1. CaGd₃SbO₄ (#8): GGA-PBE net magnetic moment 0.00 μB/atom